Simulation summary

formula & symmetry & case & experiment & functional & remark & electron effective mass [m₀] \\
\hline
CsORb & F$\bar{4}$3m & -1% biaxial strain parallel to (001) & - & DFT (PBE) & - & 0.34 \\
21R-SiC & R3m & +3.6% biaxial strain in the (0001) plane, other dimensions held & unstrained SiC (phase not stated): electron mass 0.6 m_e & DFT (PBE) & - & 0.41 \\
Mg$_{2}$S$_{4}$Sn & Pnma & uniaxial [010] strain of +2.4% & - & DFT-LDA & - & 0.23 \\
BN$_{2}$Sb & R3 & - & - & PBE+D3(BJ) & - & 1.24 \\
Hf$_{2}$O$_{8}$PbSi & Pm & fixed TiHf$_{2}$SiO$_{8}$ cell & - & DFT (PBEsol) & - & 0.57 \\
ordered Ga$_{0.25}$Al$_{0.75}$N & P3m1 & - & - & revPBE+D3(BJ) & - & 0.28 \\
AsCsF$_{6}$ & R$\bar{3}$ & fixed CsSbF$_{6}$ cell & - & r2SCAN meta-GGA & - & 0.90 \\
SnSi5C6 & P3m1 & -1% uniaxial strain along [1-100] & - & DFT (PBEsol) & - & 0.41 \\
Li4TeO5 & P-1 & -1.5% biaxial strain in the (010) plane & - & DFT (PBEsol) & - & 0.67 \\
O$_{3}$Sb$_{2}$ & P$\bar{3}$m1 & - & - & r2SCAN meta-GGA & - & 0.26 \\
rock-salt ZnO & Fm-3m & -1.6% biaxial strain in the (001) plane & unstrained ZnO (wurtzite, P63mc): electron mass 0.24 m_e & DFT (PBEsol) & - & 0.19 \\
HfO$_{6}$Pb$_{2}$Sn & P4/mmm & at a pressure of 2.5 GPa & - & DFT (PBE) & - & 0.30 \\
B$_{2}$LaO$_{6}$Sc & R$\bar{3}$ & uniaxial [11$\bar{2}$0] strain of -0.75% & - & DFT (PBEsol) & doubtful & 2.88 \\
GeO$_{8}$TiZr$_{2}$ & Cm & - & - & r2SCAN meta-GGA & doubtful & 8.14 \\
Al$_{4}$Bi$_{2}$PSb & Pmm2 & - & - & DFT (PBEsol) & doubtful: the gap is so narrow that the bands may be inverted & 0.04 \\
CGaLi & F$\bar{4}$3m & - & - & DFT (PBEsol) & - & 0.29 \\
NbO$_{4}$Y & Cmmm & - & - & DFT (PBE) & - & 0.89 \\
InAgZr2O6 & I-42m & on the lattice of InAgTi2O6 & - & r2SCAN meta-GGA & - & 0.36 \\
La2ScAlO6 & I4/m & - & - & DFT (PBE) & - & 0.68 \\
ordered Sn$_{0.2}$Ge$_{0.4}$Si$_{0.4}$ & Cm & - & - & TPSS & doubtful: the gap is so narrow that the bands may be inverted & 0.20 \\
anatase TiO2 & I41/amd & +1.6% biaxial strain in the (100) plane, other dimensions held & unstrained TiO2 (anatase, I41/amd): electron mass 1 m_e (single crystal) & DFT (PBE) & - & 0.63 \\
Ba$_{3}$Pb$_{3}$S$_{16}$Ta$_{4}$ & C2/m & - & - & DFT (PBEsol) & - & 0.91 \\
HgMgTe$_{3}$Zn & Imm2 & -1% biaxial strain parallel to (001) & - & r2SCAN meta-GGA & - & 0.10 \\
ordered Ge$_{0.125}$Si$_{0.875}$C & P3m1 & - & - & DFT (PBEsol) & - & 0.36 \\
ordered AlP$_{0.5}$As$_{0.5}$ & Ima2 & - & - & DFT (PBEsol) & - & 0.30 \\
ordered Mg$_{0.4}$Cd$_{0.6}$Te & R3m & uniaxial [0001] strain of -2% & - & DFT (PBEsol) & - & 0.10 \\
Ge3Si3N8 & P-6 & - & - & GLLB-SC & - & 0.35 \\
ZnSnO3 & R3c & +3% biaxial strain in the (0001) plane & - & PBE+D3(BJ) & - & 0.16 \\
WMoSe4 & - & sheet & - & DFT (PBE) & - & 0.45 \\
Ge$_{2}$N$_{4}$Si & P2$_{1}$/m & +4.5% shear, axes [001] and [010] & - & PBE+D3 & - & 0.35 \\
ZrPtGe & F-43m & - & - & r2SCAN meta-GGA & - & 1.11 \\
HfO$_{9}$Pb$_{3}$Ti$_{2}$ & Cmmm & at a pressure of 6 GPa & - & DFT (PBEsol) & - & 0.69 \\